Relaxed structures from a DFT study of these cases:
- P on Si's site with added H near the interface of SiO2 on Si(001)
- P on Si's site near the interface of SiO2 on Si(001)

They can include metastable forms and reference structures, such as a clean host or a free molecule. Learned potentials proposed many of the starting structures, and made any amorphous part.

A periodic cell (H6O86PSi165, charge +1), relaxed in HSE06:
258
Lattice="12.1738 0 0 0 12.1738 0 -0.3008 0.1299 29.8115" pbc="T T T"
O 0.973 8.332 0.041
O 5.984 6.086 0.14
Si 9.371 11.264 0.132
O 3.824 1.374 0.264
Si 2.468 8.957 0.418
O 10.428 10.112 0.519
Si 2.271 0.923 0.567
Si 4.492 5.562 0.646
Si 5.304 1.917 0.721
Si 7.472 6.63 0.694
Si 11.73 7.686 0.653
Si 7.13 10.573 0.658
Si 11.912 3.913 0.765
Si 9.566 3.297 0.925
O 9.872 0.323 1.033
Si 2.329 10.982 1.708
Si 3.527 7.346 1.839
Si 10.914 9.438 1.949
Si 6.12 0.079 1.954
Si 1.121 2.437 1.972
Si 12.107 5.877 2.005
Si 7.214 8.598 1.961
Si 4.828 3.742 2.078
Si 8.421 4.979 2.06
Si 9.663 1.404 2.24
Si 0.523 10.414 3.19
Si 4.176 11.562 3.168
Si 2.927 3.146 3.326
Si 1.773 6.647 3.272
Si 5.334 8.012 3.259
Si 6.646 4.29 3.422
Si 10.255 5.564 3.404
Si 9.048 9.102 3.358
Si 7.81 0.691 3.457
Si 11.588 1.782 3.463
Si 3.543 1.228 4.577
Si 1.131 8.544 4.565
Si 4.756 9.806 4.644
Si 10.881 3.682 4.697
Si 2.375 4.923 4.729
Si 6.002 6.18 4.658
Si 8.448 10.971 4.695
Si -0.046 12.112 4.739
Si 7.202 2.486 4.798
Si 9.658 7.347 4.779
Si 1.774 0.615 6.034
Si 5.332 1.835 6.028
Si 0.526 4.311 6.043
Si 4.207 5.536 6.047
Si 11.521 7.969 6.041
Si 2.933 9.162 5.984
Si 6.598 10.367 6.023
Si 9.067 3.076 6.076
Si 7.813 6.738 6.078
Si 10.272 11.565 6.069
Si 9.658 1.246 7.41
Si 1.147 2.478 7.378
Si 4.777 3.679 7.379
Si 8.427 4.886 7.424
Si -0.059 6.124 7.405
Si 3.571 7.36 7.382
Si 7.204 8.558 7.419
Si 10.881 9.758 7.431
Si 2.361 10.973 7.388
Si 5.983 12.194 7.381
Si 7.821 0.623 8.735
Si 2.965 3.08 8.741
Si 11.492 1.872 8.754
Si 6.593 4.273 8.76
Si 10.272 5.511 8.761
Si 1.755 6.746 8.75
Si 5.386 7.941 8.773
Si 9.047 9.129 8.771
Si 0.528 10.415 8.757
Si 4.174 11.575 8.751
Si -0.073 0.069 10.137
Si 3.576 1.252 10.09
Si 7.244 2.457 10.094
P 10.895 3.693 10.109
Si 2.359 4.903 10.091
Si 5.968 6.089 10.131
Si 1.118 8.567 10.093
Si 4.784 9.768 10.117
Si 8.438 10.984 10.101
Si 9.632 7.293 10.156
Si 5.406 1.852 11.448
Si 2.947 9.141 11.439
Si 1.761 0.663 11.481
Si 9.073 3.102 11.459
Si 0.555 4.278 11.462
Si 4.149 5.49 11.523
Si 7.795 6.677 11.507
Si 11.476 7.936 11.454
Si 6.609 10.397 11.458
Si 10.258 11.622 11.453
Si 9.699 1.295 12.814
Si 4.803 3.638 12.844
Si -0.058 6.107 12.797
Si 3.525 7.348 12.845
Si 7.182 8.553 12.782
Si 10.83 9.769 12.768
Si 2.332 10.96 12.765
Si 5.999 12.225 12.821
Si 1.173 2.473 12.884
Si 8.452 4.876 12.909
Si 7.827 0.766 14.146
Si 8.984 9.204 14.107
Si 0.5 10.323 14.083
Si 4.141 11.556 14.118
Si 11.495 1.903 14.218
Si 10.351 5.51 14.187
Si 1.733 6.683 14.231
Si 5.368 7.978 14.152
Si 3.043 3.018 14.277
Si 6.579 4.217 14.267
Si 9.714 7.409 15.418
Si 8.373 11.079 15.415
Si -0.101 12.148 15.413
Si 5.979 6.164 15.471
Si 1.048 8.535 15.539
Si 4.773 9.786 15.528
Si 3.584 1.097 15.612
Si 10.921 3.714 15.637
Si 2.502 4.893 15.595
Si 7.143 2.392 15.745
Si 7.941 6.599 16.636
Si 10.279 11.432 16.714
Si 1.776 0.094 16.798
Si 2.835 9.342 16.797
Si 6.438 10.935 16.75
Si 8.881 3.559 16.883
Si 0.686 4.319 16.928
Si 11.251 8.453 16.869
Si 5.526 1.044 16.991
Si 4.313 5.568 16.999
O 8.287 5.07 17.097
O 10.736 9.948 17.224
O 2.318 10.807 17.289
O 0.406 5.768 17.605
H 4.796 4.332 17.681
H 10.036 0.136 17.887
O 7.85 7.637 17.886
O 3.079 8.405 18.126
O 6.889 10.162 18.134
O 1.273 0.752 18.193
O 1.052 3.326 18.163
O 9.21 3.112 18.418
O 11.339 7.83 18.37
Si 4.157 7.297 18.641
Si 11.703 6.337 18.837
Si 7.034 8.688 18.794
O 5.545 8.08 18.928
Si 1.588 2.081 19.04
O 10.368 5.456 18.966
Si 4.601 1.327 19.212
O 3.198 2.182 19.226
Si 9.666 4.147 19.593
O 4.305 12.01 19.808
O 3.735 6.716 20.116
O 5.633 2.104 20.182
O 0.396 6.332 20.174
O 7.834 8.84 20.18
O 0.782 1.973 20.436
O 8.41 4.646 20.443
O 10.763 3.401 20.469
H 2.123 11.002 20.619
O 6.086 5.739 20.797
O 10.589 0.87 21.138
O 8.002 1.463 21.094
H 2.409 7.952 21.068
O 8.719 11.147 21.136
Si 3.455 11.39 21.075
Si 11.535 2.192 21.177
Si 4.712 6.357 21.384
Si 6.55 2.02 21.513
Si 7.272 4.924 21.53
Si 8.12 9.698 21.523
Si 9.114 0.438 21.664
Si 0.535 6.959 21.654
O 1.706 8.062 21.712
O 4.21 10.108 21.702
O 6.716 3.515 22.097
O 11.323 7.663 22.058
O 3.35 0.361 22.214
O 5.043 7.702 22.199
O 4.012 5.233 22.299
O 6.721 9.805 22.306
O 9.19 9.019 22.498
O 5.857 1.081 22.643
O 0.798 5.701 22.631
Si 5.236 9.255 22.598
O 11.774 2.657 22.704
O 7.771 5.816 22.782
Si 4.335 1.143 23.221
O 3.9 2.69 23.177
O 9.971 4.572 23.206
Si 10.383 8.237 23.221
O 9.043 0.531 23.278
Si 3.882 4.24 23.571
Si 11.008 3.513 23.844
Si 8.956 5.643 23.869
O 9.73 7.036 24.094
Si 1.086 5.319 24.164
O 11.263 9.152 24.23
O 5 9.419 24.198
O 2.466 4.519 24.275
O 11.305 0.244 24.485
Si 9.857 0.939 24.603
O 4.241 0.464 24.694
O 10.112 2.525 24.748
O -0.076 4.328 24.713
O 5.048 4.53 24.661
O 1.151 6.67 25.027
O 1.699 12 24.981
O 4.804 7.058 25.165
O 8.408 5.111 25.284
Si 5.436 8.511 25.47
O 7.059 8.504 25.637
Si 0.225 12.154 25.628
Si 11.178 9.372 25.84
Si 3.088 12.283 25.774
O 9.07 0.458 25.907
Si 4.949 5.612 25.859
O 9.591 9.416 26.124
O -0.243 10.742 26.304
Si 1.127 7.373 26.476
O 2.262 8.524 26.52
O 0.321 1.302 26.601
O 11.872 8.129 26.631
Si 8.076 9.271 26.642
O 6.285 5.728 26.745
O 3.305 11.012 26.742
O 2.914 1.396 26.751
Si 7.758 5.074 26.753
O 3.69 5.217 26.77
O 7.472 10.761 26.838
O 4.813 8.99 26.89
O 7.472 3.558 27.212
Si 8.294 12.104 27.198
Si 3.318 9.488 27.265
Si 1.564 1.925 27.478
O 1.754 3.545 27.644
O 1.401 6.202 27.581
O 7.291 1.043 27.781
Si 2.488 5.001 27.813
O 8.725 5.885 27.775
O 8.169 8.48 28.049
Si 7.295 2.521 28.425
O 9.332 11.736 28.383
Si 8.74 7.159 28.803
O 1.287 1.217 28.912
O 3.012 9.395 28.858
H -0.163 4.277 29.169
H 6.033 10.482 29.235
O 5.904 2.597 29.269
O 3.172 5.175 29.278
O 8.558 2.817 29.383
O 10.263 7.426 29.352

A periodic cell (H6O86PSi165, net moment 1 μB), relaxed in HSE06:
258
Lattice="12.1738 0 0 0 12.1738 0 -0.3008 0.1299 29.8115" pbc="T T T"
O 0.966 8.335 0.033
O 5.982 6.088 0.136
Si 9.369 11.266 0.138
O 3.822 1.377 0.256
Si 2.461 8.958 0.422
O 10.43 10.117 0.523
Si 2.269 0.925 0.573
Si 5.3 1.918 0.724
Si 4.491 5.565 0.651
Si 7.468 6.631 0.702
Si 11.726 7.689 0.657
Si 7.128 10.576 0.663
Si 11.91 3.914 0.77
Si 9.563 3.301 0.929
O 9.872 0.335 1.023
Si 2.326 10.983 1.712
Si 3.522 7.348 1.84
Si 6.117 0.081 1.958
Si 1.121 2.438 1.977
Si 12.103 5.879 2.006
Si 7.211 8.601 1.964
Si 10.913 9.44 1.955
Si 4.825 3.744 2.079
Si 8.418 4.981 2.067
Si 9.661 1.407 2.242
Si 0.521 10.416 3.196
Si 4.174 11.562 3.172
Si 2.926 3.148 3.33
Si 1.769 6.647 3.274
Si 5.327 8.015 3.258
Si 6.642 4.293 3.426
Si 10.253 5.565 3.409
Si 9.046 9.102 3.363
Si 7.809 0.693 3.459
Si 11.585 1.785 3.467
Si 3.543 1.228 4.58
Si 1.127 8.544 4.569
Si 4.754 9.807 4.648
Si 10.881 3.683 4.705
Si 2.371 4.925 4.732
Si 5.997 6.186 4.657
Si 8.446 10.973 4.699
Si -0.048 12.114 4.743
Si 7.202 2.489 4.8
Si 9.655 7.348 4.784
Si 1.773 0.618 6.038
Si 5.333 1.836 6.03
Si 4.203 5.537 6.049
Si 11.517 7.969 6.049
Si 2.932 9.161 5.989
Si 6.596 10.368 6.029
Si 9.064 3.079 6.083
Si 0.528 4.312 6.053
Si 7.808 6.738 6.078
Si 10.271 11.569 6.077
Si 9.662 1.25 7.417
Si 1.148 2.476 7.38
Si 4.777 3.681 7.38
Si 8.422 4.894 7.421
Si -0.069 6.124 7.41
Si 3.568 7.359 7.386
Si 7.205 8.558 7.423
Si 10.88 9.76 7.436
Si 2.359 10.973 7.391
Si 5.985 12.197 7.385
Si 7.82 0.631 8.737
Si 2.963 3.083 8.741
Si 11.502 1.866 8.756
Si 6.595 4.272 8.758
Si 10.254 5.521 8.755
Si 1.752 6.737 8.751
Si 5.385 7.939 8.775
Si 9.048 9.13 8.777
Si 0.528 10.414 8.762
Si 4.175 11.577 8.753
Si -0.069 0.069 10.136
Si 3.577 1.254 10.093
Si 7.249 2.463 10.095
P 10.9 3.696 10.11
Si 2.355 4.901 10.093
Si 5.97 6.086 10.133
Si 1.12 8.56 10.095
Si 4.784 9.768 10.115
Si 8.439 10.99 10.102
Si 9.63 7.295 10.151
Si 5.413 1.852 11.446
Si 2.949 9.138 11.439
Si 1.761 0.665 11.483
Si 9.075 3.111 11.456
Si 0.563 4.263 11.467
Si 4.145 5.489 11.521
Si 7.8 6.675 11.506
Si 11.475 7.931 11.453
Si 6.61 10.4 11.456
Si 10.262 11.622 11.453
Si 9.704 1.3 12.806
Si 4.804 3.637 12.842
Si -0.052 6.098 12.791
Si 3.527 7.346 12.842
Si 7.183 8.551 12.777
Si 10.832 9.767 12.761
Si 2.337 10.96 12.762
Si 6.005 12.227 12.818
Si 1.181 2.475 12.886
Si 8.454 4.875 12.906
Si 7.836 0.765 14.141
Si 8.986 9.202 14.102
Si 0.503 10.321 14.078
Si 4.147 11.555 14.117
Si 11.502 1.899 14.213
Si 10.354 5.511 14.183
Si 1.735 6.68 14.226
Si 5.371 7.976 14.15
Si 3.05 3.013 14.28
Si 6.581 4.215 14.263
Si 9.717 7.408 15.415
Si 8.378 11.076 15.412
Si -0.095 12.145 15.409
Si 5.983 6.161 15.468
Si 1.052 8.534 15.536
Si 4.777 9.784 15.527
Si 3.592 1.096 15.613
Si 10.926 3.711 15.63
Si 2.504 4.893 15.591
Si 7.15 2.39 15.739
Si 7.944 6.594 16.633
Si 6.445 10.93 16.747
Si 10.284 11.429 16.708
Si 1.781 0.091 16.793
Si 2.837 9.343 16.794
Si 8.888 3.558 16.876
Si 0.688 4.314 16.92
Si 11.255 8.455 16.864
Si 5.535 1.039 16.986
Si 4.315 5.569 16.995
O 8.295 5.069 17.107
O 10.74 9.949 17.232
O 2.323 10.806 17.297
O 0.405 5.759 17.608
H 4.8 4.343 17.695
H 10.039 0.134 17.881
O 7.851 7.627 17.891
O 3.084 8.41 18.13
O 6.894 10.157 18.137
O 1.275 0.748 18.193
O 1.058 3.326 18.164
O 9.218 3.111 18.416
O 11.345 7.831 18.368
Si 4.159 7.297 18.634
Si 11.705 6.338 18.832
Si 7.036 8.682 18.791
O 5.548 8.077 18.941
Si 1.59 2.078 19.034
O 10.367 5.463 18.98
Si 4.606 1.325 19.201
O 3.199 2.175 19.232
Si 9.665 4.147 19.588
O 4.316 12.01 19.813
O 3.733 6.717 20.113
O 5.632 2.104 20.182
O 0.397 6.334 20.173
O 7.837 8.835 20.18
O 0.781 1.973 20.432
O 8.407 4.639 20.442
O 10.757 3.402 20.476
H 2.127 11.003 20.614
O 6.085 5.736 20.798
O 10.589 0.869 21.141
O 8 1.46 21.097
H 2.402 7.954 21.061
O 8.721 11.145 21.138
Si 3.458 11.391 21.07
Si 11.535 2.193 21.173
Si 4.71 6.358 21.378
Si 6.548 2.019 21.511
Si 7.271 4.921 21.528
Si 8.119 9.696 21.52
Si 9.115 0.436 21.664
Si 0.532 6.959 21.651
O 1.707 8.059 21.715
O 4.206 10.106 21.704
O 6.715 3.513 22.1
O 11.322 7.666 22.056
O 3.348 0.358 22.215
O 5.045 7.699 22.199
O 4.009 5.234 22.296
O 6.718 9.807 22.302
O 9.185 9.018 22.502
O 5.856 1.08 22.644
O 0.79 5.702 22.632
Si 5.234 9.254 22.595
O 11.776 2.656 22.702
O 7.771 5.813 22.781
Si 4.333 1.143 23.218
O 3.898 2.69 23.174
O 9.97 4.569 23.207
Si 10.38 8.236 23.22
O 9.043 0.528 23.279
Si 3.88 4.241 23.566
Si 11.009 3.51 23.842
Si 8.954 5.64 23.869
O 9.73 7.032 24.093
Si 1.083 5.319 24.162
O 11.261 9.15 24.229
O 5 9.419 24.195
O 2.463 4.519 24.269
O 11.307 0.243 24.483
Si 9.858 0.936 24.603
O 4.239 0.465 24.692
O 10.113 2.522 24.747
O -0.078 4.327 24.713
O 5.045 4.531 24.656
O 1.149 6.67 25.026
O 1.698 11.998 24.981
O 4.801 7.059 25.16
O 8.406 5.11 25.284
Si 5.434 8.511 25.469
O 7.056 8.505 25.634
Si 0.225 12.153 25.628
Si 11.175 9.37 25.84
Si 3.087 12.283 25.774
O 9.075 0.454 25.909
Si 4.946 5.613 25.856
O 9.588 9.413 26.122
O -0.245 10.741 26.302
Si 1.127 7.373 26.476
O 2.261 8.524 26.515
O 0.322 1.302 26.6
O 11.871 8.128 26.629
Si 8.073 9.271 26.644
O 6.282 5.731 26.739
O 3.307 11.01 26.738
O 2.913 1.394 26.75
Si 7.755 5.076 26.755
O 3.685 5.217 26.763
O 7.472 10.763 26.832
O 4.81 8.988 26.888
O 7.465 3.56 27.211
Si 8.295 12.104 27.201
Si 3.316 9.486 27.268
Si 1.564 1.924 27.483
O 1.756 3.545 27.639
O 1.4 6.2 27.578
O 7.295 1.048 27.775
Si 2.489 5.001 27.815
O 8.721 5.891 27.773
O 8.163 8.481 28.047
Si 7.293 2.523 28.428
O 9.33 11.73 28.383
Si 8.735 7.161 28.811
O 1.286 1.215 28.913
O 3.005 9.395 28.856
H -0.167 4.274 29.171
H 6.04 10.489 29.233
O 5.9 2.593 29.265
O 3.176 5.177 29.273
O 10.26 7.433 29.349
O 8.557 2.825 29.379

A periodic cell (H7O86PSi165), relaxed in r2SCAN:
259
Lattice="12.1738 0 0 0 12.1738 0 -0.3008 0.1299 29.8115" pbc="T T T"
O 0.977 8.328 0.005
O 5.986 6.081 0.11
Si 9.375 11.252 0.111
O 3.826 1.385 0.222
Si 2.471 8.953 0.407
Si 2.274 0.923 0.546
O 10.432 10.091 0.482
Si 4.498 5.557 0.643
Si 11.737 7.677 0.635
Si 7.133 10.57 0.633
Si 5.304 1.923 0.706
Si 11.921 3.91 0.734
Si 7.476 6.625 0.68
Si 9.572 3.286 0.893
O 9.895 0.31 1.007
Si 2.332 10.981 1.69
Si 3.533 7.346 1.826
Si 6.134 0.081 1.93
Si 7.224 8.599 1.945
Si 10.918 9.431 1.927
Si 1.127 2.435 1.953
Si 8.425 4.966 2.036
Si 12.113 5.869 1.986
Si 4.837 3.739 2.076
Si 9.676 1.396 2.218
Si 4.191 11.559 3.145
Si 5.341 8.014 3.245
Si 0.519 10.413 3.174
Si 2.932 3.142 3.319
Si 1.777 6.646 3.259
Si 7.824 0.691 3.442
Si 6.661 4.281 3.419
Si 10.256 5.553 3.387
Si 9.057 9.113 3.351
Si 11.592 1.783 3.453
Si 3.566 1.218 4.559
Si 6.004 6.18 4.644
Si 1.129 8.542 4.555
Si 4.765 9.808 4.633
Si 10.876 3.678 4.697
Si 2.376 4.925 4.72
Si 8.472 10.986 4.705
Si 12.124 12.107 4.728
Si 7.234 2.482 4.802
Si 9.659 7.342 4.759
Si 1.791 0.599 5.997
Si 5.352 1.833 6.019
Si 0.528 4.305 6.033
Si 4.213 5.53 6.039
Si 11.517 7.959 6.034
Si 2.938 9.16 5.974
Si 6.607 10.378 6.018
Si 9.093 3.049 6.112
Si 7.811 6.742 6.064
Si 10.28 11.612 6.105
Si 1.189 2.46 7.321
Si 4.794 3.676 7.375
Si 8.423 4.893 7.407
Si -0.069 6.114 7.411
Si 3.571 7.355 7.374
Si 7.205 8.563 7.413
Si 10.877 9.758 7.415
Si 2.362 10.968 7.383
Si 6.005 12.203 7.389
Si 9.794 1.299 7.523
Si 7.862 0.654 8.722
Si 2.973 3.077 8.717
Si 1.759 6.729 8.749
Si 0.53 10.369 8.749
Si 4.18 11.577 8.748
Si 6.598 4.28 8.756
Si 10.227 5.554 8.763
Si 5.385 7.942 8.769
Si 9.04 9.157 8.772
Si 11.744 1.965 8.958
H 0.747 2.527 9.985
Si 3.548 1.245 10.087
Si 7.217 2.456 10.097
P 10.782 3.776 10.138
Si 2.356 4.886 10.082
Si 5.963 6.091 10.133
Si 1.12 8.54 10.098
Si 4.777 9.766 10.118
Si 8.423 11.006 10.102
Si -0.068 12.157 10.147
Si 9.616 7.33 10.16
Si 5.38 1.844 11.445
Si 0.531 4.22 11.405
Si 2.943 9.131 11.448
Si 1.745 0.632 11.489
Si 9.014 3.13 11.478
Si 4.138 5.488 11.521
Si 7.786 6.688 11.515
Si 11.474 7.923 11.469
Si 6.601 10.398 11.463
Si 10.248 11.606 11.46
Si 9.692 1.305 12.805
Si 4.79 3.635 12.848
Si -0.052 6.065 12.781
Si 7.172 8.556 12.799
Si 10.823 9.76 12.784
Si 2.341 10.95 12.784
Si 5.987 12.224 12.829
Si 1.16 2.46 12.878
Si 8.426 4.889 12.938
Si 3.517 7.341 12.858
Si 7.826 0.762 14.146
Si 8.979 9.193 14.132
Si 0.498 10.319 14.097
Si 4.142 11.543 14.145
Si 11.488 1.903 14.223
Si 10.35 5.514 14.193
Si 1.713 6.679 14.237
Si 5.358 7.976 14.174
Si 3.026 3.012 14.279
Si 6.557 4.223 14.286
Si 9.708 7.398 15.45
Si 8.365 11.077 15.429
Si -0.109 12.149 15.423
Si 5.966 6.164 15.5
Si 3.576 1.099 15.627
Si 10.912 3.714 15.645
Si 2.493 4.889 15.601
Si 1.037 8.532 15.559
Si 4.77 9.777 15.568
Si 7.143 2.392 15.749
Si 7.933 6.586 16.666
Si 10.271 11.437 16.727
Si 1.764 0.101 16.813
Si 2.817 9.345 16.824
Si 6.439 10.929 16.781
Si 8.88 3.551 16.898
Si 0.676 4.322 16.932
Si 11.242 8.46 16.897
Si 5.529 1.049 16.998
Si 4.292 5.573 17.023
O 8.276 5.059 17.148
O 10.719 9.955 17.263
O 2.302 10.813 17.323
O 0.401 5.781 17.604
H 4.78 4.348 17.726
H 10.025 0.15 17.895
O 7.837 7.617 17.929
O 1.261 0.762 18.214
O 1.035 3.349 18.197
O 3.05 8.42 18.173
O 6.903 10.164 18.174
O 9.227 3.098 18.436
O 11.344 7.844 18.408
Si 4.134 7.305 18.662
Si 11.709 6.342 18.847
Si 7.023 8.681 18.823
O 10.369 5.464 18.983
O 5.524 8.094 18.962
Si 1.582 2.094 19.054
Si 4.607 1.351 19.204
O 3.194 2.193 19.242
Si 9.668 4.148 19.601
O 4.331 12.024 19.803
O 3.713 6.722 20.142
O 5.624 2.141 20.19
O 0.417 6.318 20.181
O 7.821 8.818 20.218
O 8.4 4.643 20.443
O 0.79 1.984 20.461
O 10.764 3.421 20.502
H 2.137 11.008 20.583
O 6.068 5.729 20.798
O 10.592 0.875 21.139
O 8.005 1.482 21.075
H 2.408 7.956 21.095
O 8.712 11.153 21.123
Si 3.465 11.395 21.05
Si 11.538 2.201 21.192
Si 4.704 6.363 21.398
Si 6.553 2.035 21.511
Si 7.266 4.931 21.531
Si 8.121 9.706 21.539
Si 9.11 0.447 21.648
Si 0.54 6.932 21.667
O 4.214 10.108 21.683
O 1.72 8.028 21.766
O 6.723 3.523 22.125
O 11.321 7.642 22.058
O 3.346 0.361 22.199
O 5.065 7.709 22.204
O 4.002 5.249 22.331
O 6.726 9.83 22.335
O 9.204 9.04 22.515
O 5.865 1.074 22.63
O 0.782 5.666 22.645
Si 5.237 9.267 22.597
O 11.774 2.652 22.728
O 7.773 5.846 22.77
Si 4.339 1.138 23.204
O 3.905 2.688 23.167
O 9.967 4.578 23.202
Si 10.395 8.237 23.225
O 9.025 0.535 23.265
Si 3.878 4.233 23.587
Si 10.995 3.514 23.857
Si 8.952 5.655 23.863
O 9.735 7.043 24.108
Si 1.076 5.301 24.183
O 11.293 9.149 24.225
O 4.978 9.434 24.196
O 2.456 4.493 24.296
O 11.296 0.242 24.463
Si 9.844 0.936 24.591
O 4.248 0.452 24.675
O -0.095 4.323 24.744
O 5.046 4.512 24.681
O 10.088 2.525 24.752
O 1.143 6.664 25.032
O 1.697 11.998 24.959
O 4.806 7.053 25.13
O 8.386 5.112 25.267
Si 5.435 8.507 25.451
O 7.062 8.493 25.599
Si 0.222 12.162 25.607
Si 11.182 9.379 25.835
Si 3.089 12.278 25.755
O 9.058 0.443 25.89
Si 4.947 5.621 25.859
O 9.588 9.428 26.093
O -0.242 10.753 26.299
Si 1.121 7.375 26.481
O 2.263 8.522 26.502
O 0.318 1.32 26.568
O 11.866 8.136 26.637
Si 8.073 9.263 26.616
O 2.915 1.397 26.726
Si 7.749 5.073 26.745
O 3.313 11.005 26.721
O 3.675 5.255 26.766
O 6.28 5.746 26.752
O 7.454 10.749 26.816
O 4.821 8.973 26.88
O 7.457 3.55 27.183
Si 8.279 12.092 27.183
Si 3.326 9.481 27.254
Si 1.565 1.928 27.458
O 1.757 3.549 27.619
O 1.386 6.208 27.594
O 7.273 1.032 27.761
Si 2.481 5.008 27.815
O 8.733 5.872 27.761
O 8.173 8.467 28.018
Si 7.289 2.514 28.404
O 9.331 11.725 28.355
Si 8.744 7.151 28.791
O 3.021 9.391 28.843
O 1.284 1.208 28.885
H -0.151 4.28 29.137
O 5.899 2.612 29.246
H 6.041 10.479 29.204
O 8.569 2.796 29.345
O 3.17 5.159 29.277
O 10.275 7.423 29.32
